Relaxed structures from a DFT study of an As dangling bond (backed by two Ga and one As) near the interface of Al2O3 on As-terminated GaAs(001)

They can include metastable forms and reference structures, such as a clean host or a free molecule. Learned potentials proposed many of the starting structures, and made any amorphous part.

A periodic cell (Al56As56Ga48H4O78S, charge -2), relaxed in r2SCAN:
243
Lattice="11.3358 0 0 0 11.3358 0 -0.0883 -0.3394 31.3893" pbc="T T T"
As 1.632 6.974 0.073
As 0.808 0.527 0.254
As 3.615 3.525 0.266
As 10.177 4.18 0.309
As 7.465 7.396 0.261
As 6.719 0.394 0.423
H 11.297 5.195 0.487
As 10.269 10.1 0.528
As 4.759 10.193 0.615
Ga 5.454 2.656 1.624
Ga 2.72 5.419 1.577
Ga 8.571 5.568 1.599
Ga 0.181 8.178 1.59
Ga 11.303 2.45 1.685
Ga 5.794 8.298 1.816
Ga 2.713 11.141 1.763
Ga 8.51 10.996 2.048
As 7.086 4.029 2.962
As 4.257 6.79 3.049
As 1.38 3.954 3.122
As 9.987 6.88 3.129
As 4.191 1.202 3.192
As 1.457 9.593 3.19
As 9.878 1.233 3.279
As 7.113 9.585 3.422
Ga 5.677 5.406 4.478
Ga 11.315 5.371 4.533
Ga 2.811 2.64 4.598
Ga 8.433 2.668 4.571
Ga 2.882 8.179 4.557
Ga 0.021 11.059 4.569
Ga 5.625 11.101 4.625
Ga 8.59 8.168 4.686
As 1.424 1.152 6.009
As 7.06 1.199 6.012
As 4.272 4.026 5.996
As 9.889 4.014 6.023
As 1.429 6.777 5.979
As 7.092 6.755 6.02
As 4.234 9.636 6.024
As 9.965 9.661 6.048
Ga -0.019 2.554 7.407
Ga 5.647 2.592 7.43
Ga 2.838 5.403 7.43
Ga 0.038 8.207 7.415
Ga 5.678 8.222 7.41
Ga 2.82 11.057 7.441
Ga 8.5 11.087 7.413
Ga 8.488 5.38 7.473
As 1.408 3.964 8.844
As 7.092 9.647 8.841
As 9.913 1.145 8.865
As 4.251 1.153 8.853
As 7.068 3.965 8.888
As 4.254 6.825 8.861
As 9.93 6.816 8.85
As 1.419 9.618 8.867
Ga 8.488 2.548 10.295
Ga 2.825 2.553 10.277
Ga -0.016 5.374 10.267
Ga 5.666 5.411 10.283
Ga 2.834 8.22 10.299
Ga 8.508 8.221 10.266
Ga -0.021 11.018 10.269
Ga 5.685 11.079 10.265
As 1.407 1.096 11.666
As 7.108 1.121 11.741
As 4.249 3.998 11.693
As 9.866 4.002 11.709
As 1.408 6.765 11.705
As 7.109 6.801 11.715
As 9.888 9.619 11.725
As 4.264 9.667 11.682
Ga 11.269 2.498 13.017
Ga 5.704 2.615 13.098
Ga 11.277 8.138 13.107
Ga 5.708 8.272 13.074
Ga 2.849 11.063 13.126
Ga 2.822 5.366 13.159
Ga 8.464 5.386 13.233
Ga 8.507 11.026 13.213
As 1.371 3.824 14.441
As 4.273 1.238 14.484
As 4.321 6.863 14.498
As 1.402 9.546 14.451
As 9.969 1.131 14.551
As 7.053 9.588 14.631
As 7.052 3.942 14.681
As 9.914 6.782 14.671
Ga 5.668 -0.154 15.917
Ga 11.237 5.092 15.918
Ga 2.854 8.229 15.908
Ga 0.136 11.014 15.918
Ga 2.807 2.54 15.997
Ga 5.508 5.36 16.041
Ga 8.545 2.475 16.086
Ga 8.548 8.268 16.156
As 1.929 6.137 17.006
As 3.722 10.231 17.184
As 9.631 10.159 17.193
As 1.875 0.651 17.409
As 3.701 4.403 17.445
As 7.048 1.069 17.549
As 10.141 3.63 17.508
As 7.067 6.705 17.558
H 5.954 2.158 17.712
H 1.493 6.425 18.419
Al 8.708 5.202 18.66
Al 10.043 9.816 19.476
Al 4.223 10.238 19.558
O 9.739 6.079 19.782
Al 6.37 7.374 19.789
O 10.891 8.299 20.023
O 5.301 0.274 20.118
O 5.029 8.7 20.078
O 8.403 10.111 20.141
O 8.173 4.31 20.197
O 2.555 10.278 20.226
Al 7.262 0.096 20.346
O 2.696 1.956 20.331
O 2.207 7.437 20.342
Al 1.454 0.545 20.516
O 5.451 3.227 20.458
O 5.106 6.237 20.529
Al 1.176 9.035 20.485
O 0.065 10.621 20.468
O 8.245 1.575 20.591
Al 4.418 1.77 20.623
O 0.235 1.94 20.675
Al 7.224 3.036 20.849
O 0.342 4.612 20.761
Al 3.914 7.527 20.811
O 7.738 7.724 20.835
O 2.822 4.649 20.918
Al 9.868 4.735 21.03
Al 1.534 5.882 20.981
Al 9.587 7.392 21.004
Al 1.512 3.231 21.071
Al 4.577 4.67 21.209
Al 9.963 1.63 21.355
Al 7.866 9.21 21.923
O 9.654 3.233 22.131
O 7.184 10.891 22.134
O 9.601 8.879 22.197
O 9.714 6.034 22.271
O 1.056 9.017 22.262
O 1.745 0.587 22.365
O 4.362 1.678 22.387
O 10.135 0.367 22.546
O 3.741 7.693 22.549
Al 10.927 10.093 22.492
O 6.973 2.845 22.614
O 1.322 6.351 22.693
O 4.836 4.5 22.915
O 4.185 10.222 22.895
O 1.464 3.382 23.011
Al 3.398 0.342 23.071
Al 2.061 7.921 23.194
O 6.688 8.494 23.191
Al 4.959 8.796 23.308
Al 5.417 2.582 23.481
Al 8.515 3.022 23.476
Al 1.313 1.735 23.721
Al 7.465 0.177 23.785
Al 1.311 5 23.884
Al 9.511 5.869 24.016
O 8.582 1.498 24.259
O 11.196 10.3 24.276
O 5.935 0.826 24.379
O 8.411 4.471 24.395
O 8.723 7.358 24.513
O 8.624 10.35 24.512
Al 9.984 0.36 24.625
O 2.745 1.026 24.556
Al 4.601 5.04 24.677
O 11.045 5.208 24.727
O 2.769 5.575 24.727
O -0.061 1.679 24.771
O 2.112 8.677 24.803
Al 6.795 7.646 24.879
O 4.992 3.287 24.989
O 6.28 5.929 25.05
O 4.994 8.234 24.979
Al 9.116 8.87 25.377
Al 0.755 9.606 25.584
Al 7.468 4.888 25.911
Al 3.61 8.835 25.901
Al 5.569 0.294 26.044
O 4.143 10.522 26.086
Al 2.861 0.647 26.295
O 7.566 8.612 26.284
O 10.71 8.668 26.296
O 10.126 0.303 26.505
O 4.244 4.987 26.536
Al -0.022 1.714 26.626
Al 10.755 4.861 26.588
O 9.003 5.522 26.591
Al 2.746 5.844 26.648
O 1.777 2.092 26.707
O 1.662 10.624 26.706
O 4.48 1.498 26.826
Al 4.783 3.332 26.77
O 6.991 0.236 26.953
O 6.58 3.8 27.014
O 1.113 5.279 26.952
O 3.113 7.576 27.008
O 10.459 3.195 27.164
Al 10.938 8.303 28.126
Al 7.711 8.488 28.054
O 7.142 6.708 28.193
Al 10.108 -0.113 28.26
O 0.34 0.994 28.378
O 3.759 3.121 28.435
Al 8.81 5.982 28.351
Al 1.754 2.282 28.516
O 9.325 7.747 28.48
O 10.534 5.394 28.569
O 0.971 7.369 28.591
Al 1.579 10.758 28.64
Al 6.971 0.34 28.684
O -0.068 9.919 28.682
O 2.771 0.816 28.84
Al 4.475 1.378 28.752
Al 6.774 3.739 28.803
O 2.829 5.68 28.818
O 8.458 10.269 28.769
Al 0.994 5.501 28.89
Al 2.77 7.642 28.856
O 5.242 -0.258 28.96
O 6.164 2.063 29.024
O 8.394 4.339 29.035
O 2.836 9.479 29.048
Al 10.226 3.647 29.086
O 0.848 3.633 29.211
O 4.492 7.657 29.411
O 6.609 8.87 29.438
S 9.061 1.56 29.485
O 5.606 4.955 29.461
Al 3.904 4.472 29.614
Al 6.02 6.758 29.582
Al 4.666 9.48 29.596
Al 7.974 9.533 30.535
H 9.524 1.007 30.628

A periodic cell (Al56As56Ga48H4O78S, charge -2), relaxed in r2SCAN:
243
Lattice="11.3358 0 0 0 11.3358 0 -0.0883 -0.3394 31.3893" pbc="T T T"
As 1.589 6.984 0.087
As 10.191 3.932 0.164
As 3.589 3.545 0.259
H 11.263 5.007 0.333
As 7.463 7.161 0.345
As 1.214 0.512 0.399
As 10.071 10.054 0.514
As 4.918 10.098 0.737
As 6.496 0.603 1.236
Ga 8.511 5.289 1.537
Ga 0.09 2.355 1.603
Ga 2.669 5.394 1.577
Ga 0.031 8.139 1.553
Ga 5.27 2.697 1.835
Ga 5.868 8.115 1.891
Ga 2.887 11.047 1.867
Ga 8.507 10.761 2.206
As 1.376 3.878 3.139
As 7.065 3.902 3.064
As 4.225 6.699 3.091
As 9.928 6.707 3.076
As 9.944 1.112 3.236
As 1.444 9.492 3.159
As 4.143 1.141 3.405
As 7.062 9.419 3.569
Ga 5.66 5.324 4.526
Ga 11.284 5.276 4.534
Ga 8.467 2.511 4.582
Ga 2.826 8.082 4.576
Ga 0.048 10.953 4.574
Ga 2.71 2.562 4.716
Ga 8.604 7.989 4.725
Ga 5.608 11.003 4.756
As 4.251 3.935 6.041
As 9.872 3.91 6.041
As 1.4 6.668 6.004
As 9.97 9.544 6.048
As 1.362 1.049 6.093
As 7.095 1.087 6.068
As 7.064 6.651 6.081
As 4.177 9.525 6.078
Ga 5.646 2.497 7.45
Ga 0.026 8.11 7.435
Ga 5.652 8.133 7.449
Ga 8.514 10.959 7.446
Ga 11.27 2.466 7.462
Ga 2.818 5.313 7.464
Ga 8.469 5.268 7.501
Ga 2.792 10.966 7.493
As 9.887 1.045 8.912
As 4.24 1.067 8.878
As 1.386 3.875 8.877
As 7.048 3.871 8.922
As 4.23 6.737 8.896
As 9.908 6.725 8.869
As 1.389 9.524 8.905
As 7.077 9.552 8.874
Ga 2.813 2.471 10.296
Ga 8.464 2.457 10.323
Ga 5.648 5.327 10.305
Ga 11.3 5.295 10.284
Ga 2.815 8.139 10.324
Ga 8.49 8.128 10.289
Ga 11.299 10.931 10.303
Ga 5.672 10.997 10.285
As 1.396 1.016 11.687
As 4.228 3.923 11.715
As 9.844 3.928 11.723
As 1.384 6.689 11.724
As 7.087 6.719 11.741
As 9.864 9.537 11.749
As 4.244 9.592 11.7
As 7.082 1.044 11.767
Ga 11.255 2.431 13.016
Ga 5.687 2.548 13.111
Ga 11.26 8.065 13.12
Ga 5.685 8.199 13.083
Ga 2.837 10.989 13.144
Ga 2.799 5.295 13.168
Ga 8.451 5.312 13.246
Ga 8.488 10.957 13.222
As 1.352 3.755 14.447
As 9.95 1.077 14.548
As 4.258 1.175 14.495
As 4.287 6.799 14.509
As 1.381 9.478 14.468
As 7.029 9.526 14.631
As 7.033 3.876 14.693
As 9.902 6.713 14.683
Ga 11.224 5.022 15.921
Ga 2.829 8.166 15.928
Ga 0.111 10.964 15.907
Ga 5.655 11.12 15.918
Ga 2.795 2.482 15.995
Ga 5.482 5.296 16.031
Ga 8.53 2.418 16.087
Ga 8.531 8.213 16.134
As 1.917 6.054 17.021
As 9.578 10.136 17.152
As 3.697 10.19 17.174
As 1.847 0.603 17.403
As 3.695 4.331 17.448
As 10.111 3.583 17.518
As 7.034 6.683 17.517
As 7.036 1.013 17.553
H 5.941 2.102 17.722
H 1.441 6.293 18.437
Al 8.686 5.209 18.6
Al 10.029 9.849 19.425
Al 4.231 10.268 19.526
O 9.731 6.115 19.69
Al 6.379 7.396 19.735
O 10.893 8.333 19.956
O 5.055 8.735 20.029
O 5.298 0.302 20.099
O 8.395 10.142 20.117
O 8.17 4.351 20.165
O 2.224 7.487 20.247
O 2.561 10.312 20.187
Al 7.259 0.136 20.3
O 2.712 1.994 20.271
Al 1.466 0.577 20.433
O 5.467 3.259 20.431
Al 1.182 9.071 20.405
O 0.056 10.656 20.418
O 5.113 6.264 20.465
O 8.24 1.616 20.567
Al 4.428 1.806 20.586
O 0.246 1.972 20.621
O 0.349 4.639 20.641
Al 3.928 7.561 20.729
Al 7.232 3.082 20.833
O 2.836 4.684 20.818
Al 1.544 5.912 20.83
O 7.736 7.751 20.792
Al 9.881 4.767 20.935
Al 9.585 7.428 20.917
Al 1.525 3.274 20.972
Al 4.582 4.706 21.157
Al 9.97 1.67 21.298
Al 7.857 9.242 21.873
O 9.678 3.279 22.072
O 9.595 8.909 22.137
O 7.198 10.93 22.119
O 9.737 6.072 22.17
O 1.051 9.044 22.177
O 1.762 0.634 22.293
O 4.381 1.719 22.352
Al 10.924 10.123 22.395
O 10.12 0.398 22.488
O 1.337 6.363 22.548
O 3.746 7.73 22.459
O 6.997 2.924 22.606
O 1.49 3.461 22.912
O 4.831 4.553 22.868
O 4.162 10.269 22.873
Al 3.397 0.398 23.034
Al 2.057 7.917 23.06
O 6.657 8.535 23.157
Al 4.915 8.833 23.279
Al 8.562 3.075 23.436
Al 5.433 2.617 23.457
Al 1.344 1.814 23.599
Al 7.496 0.227 23.762
Al 1.33 5.073 23.776
Al 9.54 5.959 23.898
O 8.621 1.55 24.229
O 11.202 10.338 24.18
O 5.991 0.936 24.361
O 8.493 4.537 24.359
O 8.747 7.413 24.443
Al 10.042 0.412 24.531
O 2.733 1.121 24.506
O -0.07 1.834 24.585
Al 4.572 5.075 24.624
O 8.639 10.41 24.552
O 11.085 5.39 24.653
O 2.76 5.62 24.673
O 2.046 8.517 24.696
Al 6.708 7.68 24.811
O 4.92 3.324 24.945
O 4.906 8.26 24.941
O 6.275 5.953 24.997
Al 9.09 8.894 25.363
Al 0.753 9.544 25.427
Al 7.502 4.938 25.823
Al 3.461 8.994 25.86
Al 5.582 0.362 26.003
O 4.221 10.592 25.95
Al 2.826 0.567 26.221
O 7.529 8.511 26.249
O 10.693 8.774 26.3
O 10.329 0.481 26.433
Al -0.058 2.001 26.388
O 1.873 10.386 26.41
O 4.209 5.039 26.505
Al 10.799 5.155 26.497
O 8.969 5.666 26.618
Al 2.765 6.003 26.582
O 1.675 1.947 26.745
Al 4.748 3.372 26.725
O 4.43 1.522 26.8
O 6.945 0.072 26.947
O 10.539 3.485 26.922
O 6.591 3.847 26.901
O 1.104 5.596 26.958
O 3.17 7.705 27.031
Al 7.641 8.33 27.972
Al 11.07 8.653 28.138
Al 10.368 0.225 28.201
O 3.663 3.14 28.39
Al 8.811 5.674 28.413
Al 1.77 2.393 28.499
O 7.339 6.673 28.487
O 11.137 1.754 28.623
O 10.527 5.498 28.644
O 9.348 8.444 28.602
Al 6.96 0.158 28.683
Al 4.419 1.39 28.712
Al 6.808 3.605 28.675
O 1.012 7.605 28.654
O 0.218 10.297 28.68
O 6.131 2.021 28.838
O 8.84 -0.235 28.869
O 2.652 0.852 28.866
Al 10.515 3.519 28.939
O 8.492 4.001 28.891
O 2.902 5.83 28.852
Al 2.923 7.709 28.876
Al 1.013 5.732 28.958
O 5.167 -0.195 29.069
O 1.019 3.868 29.101
O 6.992 9.439 29.195
O 5.622 4.823 29.329
O 4.804 7.74 29.347
O 2.998 9.466 29.345
Al 3.873 4.476 29.598
Al 1.795 10.758 29.567
Al 4.832 9.527 29.722
Al 6.042 6.51 29.778
Al 8.696 9.598 29.942
S 7.665 1.125 30.939
H 8.826 0.478 31.279

A periodic cell (Al56As56Ga48H4O78S, charge -2), relaxed in r2SCAN:
243
Lattice="11.3358 0 0 0 11.3358 0 -0.0883 -0.3394 31.3893" pbc="T T T"
As 1.686 6.904 0.031
H 11.257 4.984 0.247
As 7.639 7.493 0.243
As 0.913 0.504 0.27
As 3.84 3.44 0.306
As 10.13 3.96 0.261
As 6.673 0.352 0.597
As 10.398 10.08 0.584
As 4.792 10.117 0.737
Ga 2.812 5.292 1.501
Ga 5.6 2.436 1.645
Ga 8.638 5.462 1.578
Ga 0.262 8.106 1.591
Ga 0.022 2.36 1.718
Ga 2.762 11.089 1.827
Ga 5.892 8.245 1.854
Ga 8.528 10.959 2.049
As 7.137 3.944 2.97
As 4.319 6.706 3.018
As 1.442 3.894 3.1
As 10.049 6.8 3.103
As 1.511 9.515 3.214
As 4.23 1.141 3.264
As 9.936 1.146 3.303
As 7.198 9.517 3.464
Ga 0.046 5.3 4.519
Ga 5.724 5.32 4.462
Ga 2.964 8.104 4.549
Ga 2.839 2.574 4.614
Ga 8.502 2.617 4.576
Ga 0.069 10.976 4.592
Ga 5.674 11.031 4.647
Ga 8.652 8.069 4.697
As 1.464 1.084 6.027
As 7.12 1.141 6.016
As 4.314 3.963 6
As 9.958 3.954 6.029
As 1.49 6.714 5.972
As 7.134 6.671 6.02
As 4.293 9.56 6.039
As 10.012 9.579 6.061
Ga 0.03 2.49 7.419
Ga 5.698 2.532 7.426
Ga 2.89 5.343 7.431
Ga 0.1 8.141 7.416
Ga 5.737 8.15 7.415
Ga 2.874 10.993 7.441
Ga 8.549 11.023 7.414
Ga 8.54 5.312 7.47
As 1.458 3.907 8.849
As 9.979 6.757 8.848
As 7.14 9.587 8.845
As 4.301 1.095 8.853
As 9.957 1.085 8.872
As 7.116 3.906 8.889
As 4.304 6.765 8.867
As 1.469 9.561 8.871
Ga 2.876 2.498 10.275
Ga 8.534 2.493 10.294
Ga 0.031 5.321 10.263
Ga 5.717 5.355 10.282
Ga 2.886 8.167 10.298
Ga 8.56 8.167 10.264
Ga 0.029 10.963 10.268
Ga 5.733 11.025 10.262
As 1.453 1.047 11.667
As 7.152 1.072 11.739
As 4.297 3.948 11.693
As 9.91 3.956 11.707
As 1.451 6.719 11.701
As 7.156 6.753 11.717
As 4.309 9.62 11.684
As 9.934 9.57 11.726
Ga -0.022 2.457 13.01
Ga 5.753 2.568 13.092
Ga 2.865 5.323 13.147
Ga -0.013 8.093 13.103
Ga 5.754 8.228 13.069
Ga 2.894 11.016 13.126
Ga 8.513 5.343 13.232
Ga 8.552 10.986 13.204
As 1.416 3.787 14.433
As 10.007 1.097 14.544
As 4.319 1.198 14.478
As 4.355 6.825 14.489
As 1.438 9.507 14.455
As 7.093 9.557 14.624
As 7.094 3.9 14.678
As 9.96 6.746 14.675
Ga 11.287 5.054 15.912
Ga 2.89 8.189 15.907
Ga 0.176 10.992 15.909
Ga 5.703 11.143 15.916
Ga 2.85 2.502 15.981
Ga 5.542 5.32 16.019
Ga 8.585 2.439 16.084
Ga 8.59 8.248 16.142
As 1.979 6.091 17.011
As 3.745 10.208 17.176
As 9.652 10.158 17.179
As 1.91 0.636 17.397
As 3.752 4.359 17.438
As 10.178 3.603 17.504
As 7.086 6.695 17.521
As 7.072 1.042 17.557
H 5.976 2.13 17.712
H 1.538 6.366 18.426
Al 8.742 5.207 18.601
Al 10.051 9.844 19.465
Al 4.213 10.254 19.546
O 9.774 6.082 19.724
Al 6.379 7.385 19.736
O 10.903 8.321 19.985
O 5.288 0.282 20.134
O 8.193 4.325 20.139
O 5.041 8.718 20.053
O 8.4 10.125 20.13
O 2.543 10.287 20.221
Al 7.253 0.111 20.33
O 2.209 7.445 20.334
O 2.706 1.957 20.378
O 5.443 3.224 20.485
O 5.111 6.252 20.485
Al 1.179 9.042 20.475
O 0.059 10.636 20.51
Al 1.477 0.543 20.596
O 8.251 1.58 20.575
Al 4.415 1.753 20.675
O 0.25 1.938 20.714
Al 7.252 3.053 20.786
O 0.36 4.615 20.758
Al 3.925 7.549 20.781
O 7.753 7.723 20.776
O 2.825 4.648 20.892
Al 9.598 7.4 20.937
Al 9.888 4.733 20.978
Al 1.549 5.887 20.984
Al 1.518 3.238 21.096
Al 4.565 4.702 21.145
Al 9.962 1.626 21.351
Al 7.864 9.226 21.849
O 9.657 3.235 22.102
O 7.162 10.897 22.117
O 9.763 6.051 22.197
O 9.593 8.881 22.152
O 1.042 9.011 22.255
O 1.775 0.639 22.429
O 10.096 0.355 22.546
O 4.406 1.704 22.462
O 7.005 2.961 22.548
O 3.769 7.71 22.513
Al 10.91 10.087 22.467
O 1.419 6.346 22.705
O 4.782 4.551 22.892
O 3.981 10.218 22.875
O 1.484 3.428 23.051
O 6.646 8.521 23.09
Al 2.1 7.95 23.157
Al 3.431 0.416 23.251
Al 5.403 2.894 23.274
Al 4.931 8.891 23.256
Al 8.527 3.012 23.459
Al 1.252 1.774 23.738
Al 7.338 0.077 23.836
Al 1.394 5.05 23.939
Al 9.565 5.927 23.928
O 8.432 1.465 24.224
O 11.157 10.288 24.268
O 8.527 4.499 24.351
O 8.671 7.378 24.366
O 5.776 0.364 24.496
Al 9.909 0.352 24.544
O 8.605 10.332 24.531
O 11.074 1.814 24.609
O 2.605 1.055 24.686
O 11.108 5.421 24.725
Al 6.749 7.642 24.733
Al 4.655 4.98 24.776
O 2.878 5.489 24.819
O 2.073 8.547 24.828
O 5.331 3.25 24.938
O 4.989 8.271 24.903
O 6.272 5.928 25.023
Al 9.075 8.819 25.326
Al 0.682 9.477 25.532
Al 7.59 4.965 25.815
Al 3.6 8.73 25.894
Al 5.369 0.129 26.176
O 7.492 8.556 26.173
O 10.62 8.589 26.292
O 3.967 10.401 26.275
Al 10.96 2.038 26.413
O 10.072 0.469 26.486
Al 2.58 0.67 26.463
O 8.952 5.849 26.526
O 4.31 4.688 26.615
Al 10.776 5.24 26.575
Al 5.19 3.153 26.746
O 1.507 10.487 26.667
O 4.272 1.501 26.795
O 1.342 2.059 26.76
Al 2.888 5.701 26.799
O 10.267 3.56 26.982
O 6.9 3.848 26.953
O 1.174 5.384 26.975
O 3.364 7.44 27.032
O 6.77 0.066 27.141
Al 7.414 8.477 27.898
Al 10.143 0.057 28.248
Al 10.909 8.206 28.158
Al 8.803 6.187 28.314
O 10.589 6.259 28.267
O 7.096 6.8 28.3
O 2.376 0.65 28.498
Al 1.678 10.355 28.508
Al 1.335 2.385 28.561
O 5.322 2.846 28.556
O 1.199 7.628 28.578
O 11.254 10.007 28.614
Al 4.06 1.487 28.724
O 10.84 1.674 28.675
O 9.096 8.261 28.661
O 2.964 2.954 28.823
Al 6.897 3.869 28.779
O 2.948 5.647 28.809
Al 6.874 -0.018 28.872
Al 1.014 5.704 28.902
Al 3.015 7.583 28.877
Al 10.123 3.437 28.961
O 8.607 4.551 28.971
O 0.504 3.946 29.102
O 3.029 9.415 29.059
O 8.705 10.858 29.103
O 5.027 0.06 29.216
O 6.668 9.454 29.157
Al 4.047 4.213 29.499
O 5.692 5.002 29.539
O 4.712 7.749 29.51
Al 4.726 9.618 29.71
Al 6.061 6.675 29.79
S 7.467 2.003 29.882
Al 8.607 9.376 30.199
H 8.72 1.891 30.359

A periodic cell (Al56As56Ga48H4O78S, charge -1, net moment 1 μB), relaxed in r2SCAN:
243
Lattice="11.3358 0 0 0 11.3358 0 -0.0883 -0.3394 31.3893" pbc="T T T"
As 1.575 6.973 0.119
As 10.165 3.961 0.17
As 3.576 3.537 0.265
H 11.238 5.041 0.343
As 1.032 0.437 0.407
As 7.455 7.206 0.361
As 10.115 9.995 0.555
As 4.866 10.112 0.755
As 6.47 0.609 1.256
Ga 8.486 5.313 1.55
Ga 2.65 5.379 1.595
Ga 0.055 8.063 1.636
Ga 0.02 2.401 1.653
Ga 5.234 2.7 1.859
Ga 5.836 8.124 1.908
Ga 2.793 11.005 1.892
Ga 8.515 10.791 2.236
As 7.036 3.913 3.065
As 4.205 6.697 3.102
As 9.895 6.693 3.113
As 1.36 3.878 3.16
As 1.405 9.469 3.218
As 9.926 1.129 3.276
As 4.081 1.129 3.391
As 7.06 9.426 3.564
Ga 5.638 5.328 4.544
Ga 8.425 2.527 4.604
Ga 11.264 5.268 4.564
Ga 2.82 8.067 4.609
Ga 0.02 10.953 4.621
Ga 2.687 2.555 4.74
Ga 5.581 11.004 4.745
Ga 8.576 7.991 4.752
As 4.229 3.934 6.048
As 1.378 6.664 6.022
As 1.343 1.049 6.115
As 7.058 1.088 6.069
As 9.847 3.906 6.056
As 7.041 6.65 6.096
As 4.167 9.527 6.083
As 9.939 9.543 6.07
Ga 5.621 2.498 7.465
Ga 11.246 2.464 7.483
Ga 2.797 5.308 7.481
Ga 8.45 5.269 7.519
Ga 0.006 8.108 7.455
Ga 5.632 8.134 7.466
Ga 2.779 10.963 7.508
Ga 8.481 10.963 7.459
As 9.862 1.042 8.919
As 4.223 1.065 8.887
As 1.365 3.872 8.887
As 7.029 3.868 8.929
As 4.21 6.735 8.902
As 9.889 6.723 8.879
As 1.375 9.521 8.911
As 7.054 9.553 8.883
Ga 2.794 2.467 10.307
Ga 8.444 2.456 10.335
Ga 5.631 5.326 10.313
Ga 11.283 5.294 10.296
Ga 2.798 8.135 10.336
Ga 8.472 8.129 10.299
Ga 11.281 10.928 10.309
Ga 5.654 10.997 10.298
As 1.378 1.012 11.69
As 4.212 3.92 11.716
As 9.828 3.925 11.727
As 1.37 6.686 11.73
As 7.07 6.717 11.744
As 4.227 9.589 11.705
As 7.066 1.042 11.773
As 9.85 9.535 11.752
Ga 11.241 2.429 13.02
Ga 5.671 2.548 13.115
Ga 11.248 8.064 13.125
Ga 5.67 8.198 13.088
Ga 2.821 10.987 13.15
Ga 2.786 5.292 13.174
Ga 8.476 10.956 13.227
Ga 8.436 5.311 13.251
As 1.341 3.75 14.447
As 9.938 1.074 14.55
As 4.244 1.173 14.495
As 4.275 6.795 14.51
As 1.369 9.475 14.47
As 7.019 9.522 14.63
As 7.02 3.873 14.694
As 9.892 6.709 14.681
Ga 11.214 5.019 15.918
Ga 2.819 8.163 15.931
Ga 0.1 10.96 15.908
Ga 5.646 11.119 15.914
Ga 2.784 2.481 15.998
Ga 5.473 5.295 16.032
Ga 8.521 2.416 16.087
Ga 8.523 8.209 16.131
As 1.906 6.05 17.02
As 9.566 10.133 17.147
As 3.692 10.186 17.167
As 1.839 0.599 17.403
As 3.687 4.328 17.447
As 7.029 1.011 17.548
As 10.107 3.576 17.513
As 7.034 6.679 17.51
H 5.932 2.099 17.72
H 1.423 6.284 18.436
Al 8.69 5.21 18.592
Al 10.039 9.846 19.415
Al 4.245 10.265 19.514
O 9.738 6.118 19.678
Al 6.396 7.396 19.729
O 10.908 8.332 19.949
O 5.072 8.736 20.022
O 5.31 0.297 20.092
O 8.409 10.141 20.116
O 8.179 4.354 20.159
O 2.242 7.494 20.232
O 2.576 10.314 20.176
Al 7.27 0.135 20.29
O 2.728 1.998 20.254
Al 1.48 0.579 20.401
O 5.479 3.258 20.421
Al 1.198 9.074 20.391
O 0.066 10.657 20.407
O 5.131 6.263 20.457
O 8.252 1.614 20.556
Al 4.443 1.805 20.571
O 0.26 1.973 20.602
O 0.36 4.642 20.619
Al 3.945 7.558 20.716
Al 7.243 3.08 20.82
O 2.848 4.69 20.801
Al 1.555 5.918 20.799
O 7.751 7.751 20.788
Al 1.539 3.278 20.941
Al 9.893 4.767 20.919
Al 9.599 7.428 20.908
Al 4.594 4.705 21.142
Al 9.984 1.671 21.279
Al 7.875 9.245 21.862
O 9.694 3.279 22.059
O 9.613 8.91 22.135
O 7.21 10.93 22.114
O 9.751 6.07 22.16
O 1.07 9.05 22.164
O 1.776 0.631 22.267
O 4.399 1.71 22.34
O 3.765 7.723 22.448
Al 10.943 10.129 22.376
O 10.137 0.404 22.478
O 1.344 6.369 22.521
O 7.01 2.92 22.596
O 1.504 3.463 22.884
O 4.843 4.544 22.856
O 4.168 10.258 22.889
Al 3.408 0.392 23.009
Al 2.075 7.918 23.036
O 6.679 8.534 23.157
Al 4.936 8.823 23.269
Al 5.447 2.61 23.447
Al 8.575 3.073 23.418
Al 1.36 1.816 23.559
Al 1.334 5.072 23.734
Al 7.513 0.229 23.753
Al 9.55 5.954 23.885
O 8.64 1.553 24.222
O 11.225 10.348 24.165
O 6.012 0.938 24.364
O 8.507 4.531 24.352
O 8.758 7.405 24.444
Al 10.062 0.417 24.506
O 2.743 1.126 24.481
O 8.66 10.415 24.549
O -0.044 1.845 24.559
Al 4.591 5.068 24.603
O 11.101 5.386 24.641
O 2.767 5.619 24.636
O 2.064 8.506 24.681
Al 6.73 7.675 24.808
O 4.935 3.32 24.94
O 4.925 8.249 24.935
O 6.288 5.946 24.993
Al 9.107 8.894 25.348
Al 0.776 9.544 25.401
Al 7.511 4.926 25.812
Al 3.484 8.991 25.837
O 4.241 10.59 25.937
Al 5.603 0.361 26.001
Al 2.848 0.558 26.181
Al -0.02 2.011 26.346
O 7.556 8.51 26.255
O 10.718 8.771 26.281
O 10.36 0.503 26.421
O 1.895 10.379 26.397
O 4.194 5.038 26.491
Al 10.819 5.151 26.48
Al 2.76 6.017 26.492
O 8.984 5.649 26.612
Al 4.744 3.374 26.718
O 4.435 1.513 26.805
O 1.7 1.918 26.76
O 10.581 3.481 26.923
O 6.587 3.855 26.909
O 6.957 0.062 26.957
O 1.125 5.601 26.955
O 3.18 7.695 27.009
Al 7.681 8.351 27.981
Al 11.105 8.657 28.106
Al 10.402 0.256 28.181
O 3.681 3.143 28.391
Al 8.826 5.659 28.4
Al 1.77 2.388 28.51
O 7.381 6.693 28.504
O 10.543 5.497 28.643
O 1.034 7.605 28.65
O 9.393 8.478 28.599
Al 6.97 0.14 28.69
Al 4.427 1.389 28.715
O 11.174 1.763 28.657
Al 6.811 3.604 28.677
O 0.232 10.304 28.658
Al 2.943 7.704 28.841
O 8.884 -0.172 28.884
O 6.138 2.016 28.853
Al 10.54 3.523 28.934
O 8.501 3.993 28.886
Al 1.035 5.735 28.948
O 2.918 5.845 28.925
O 2.656 0.875 28.964
O 5.169 -0.206 29.068
O 1.04 3.878 29.109
O 7.072 9.479 29.212
O 4.83 7.769 29.329
O 2.983 9.459 29.347
O 5.638 4.837 29.351
Al 3.886 4.471 29.604
Al 1.782 10.751 29.56
Al 4.794 9.541 29.742
Al 6.065 6.533 29.769
Al 8.783 9.654 29.909
S 7.631 1.109 30.954
H 8.793 0.492 31.305
